First-principles data

Task: estimate the r²SCAN result for Fe3PtAl4 (Pmmm).
Answer: formation energy -0.43 eV/atom

Q: What does r²SCAN give for HfFe3B2 (P6/mmm) (remark: metallic, and in good metals electrons carry most of the heat)?
A: The bulk over shear modulus is 1.79, the longitudinal sound speed is 6.50 km/s, the transverse sound speed is 3.68 km/s, the mean sound speed is 4.09 km/s, the Debye temperature is 556 K and the minimum lattice thermal conductivity is 1.6 W/(m K).

Task: estimate the r²SCAN result for NaBi2SbO6 (R3).
Answer: mean Bader charge (Na) 0.88 e, mean Bader charge (Bi) 1.94 e, mean Bader charge (Sb) 2.99 e and mean Bader charge (O) -1.29 e

Task: estimate the r²SCAN result for HoAu2Si2 (I4/mmm).
Answer: interband ε2 (0.5 eV) 5.5, interband ε2 (0.75 eV) 27, interband ε2 (1 eV) 29, interband ε2 (1.25 eV) 27, interband ε2 (1.5 eV) 22 and interband ε2 (2 eV) 16

Q: What does r²SCAN give for Y2AlSe (Cmcm)?
A: The shear modulus is 45.7 GPa, the Young's modulus is 114 GPa, the Poisson ratio is 0.24, the density is 4.78 g/cm³, the hydrostatic bulk modulus is 73.2 GPa and the universal anisotropy index is 0.96.

Task: estimate the r²SCAN result for ScZr2Au6 (C2/m).
Answer: states at the Fermi level per eV per atom of its element (Sc 3d) 0.46, states at the Fermi level per eV per atom of its element (Zr 4d) 0.77 and states at the Fermi level per eV per atom of its element (Au 5d) 0.053

Task: estimate the r²SCAN+rVV10 result for La4RuBi2 (I4/mmm).
Answer: permittivity at 633 nm (ε1) 8.1 and permittivity at 633 nm (ε2) 12

Q: What does r²SCAN+rVV10 give for Tl3SBr (C2/m)?
A: The electron effective mass is 0.56 m_e.

Q: What does r²SCAN+U+rVV10 give for CsTlVCl6 (C2)?
A: The magnetic moment is 0.11 μB/atom.

Task: estimate the r²SCAN result for Rh3CuZn2 (Cmmm).
Answer: plasma frequency 5.05 eV, rms Fermi velocity 3.50 ×10⁵ m/s, resistivity times mean free path 8.42 ×10⁻¹⁶ Ω m², lowest plasma frequency 4.76 eV, highest plasma frequency 5.30 eV and resistivity times mean free path along best axis 7.59 ×10⁻¹⁶ Ω m²

Task: estimate the r²SCAN+rVV10 shifted to the HSE06 gap result for Fr2Rb5O2Br3 (I4/mmm).
Answer: computed onset above band gap 0.19 eV, onset of direct absorption at 10 per μm 5.42 eV, direct absorption at 589 nm 1.6 per μm and efficiency of an ideal solar cell 0.5 μm thick by direct absorption 19.8 %

Q: What does r²SCAN give for Ti5FeRh4 (P4/mmm)?
A: The resistivity times mean free path along worst axis is 14.0 ×10⁻¹⁶ Ω m² and the spin polarisation of current is 32 %.

Q: What does r²SCAN give for La9MgIn2 (P4/mmm)?
A: The magnetic moment is 0.06 μB/atom.

Task: estimate the HSE result for Na6GeI8 (Fm-3m).
Answer: computed least direct gap 3.79 eV, computed band gap with spin-orbit coupling 3.51 eV and computed least direct gap with spin-orbit coupling 3.66 eV

Q: What does HSE give for CaGa2Se4 (Fddd)?
A: The computed band gap is 3.03 eV.

Q: What does r²SCAN give for CePt2AlSi (P4/nmm)?
A: The resistivity times mean free path along worst axis is 28.7 ×10⁻¹⁶ Ω m².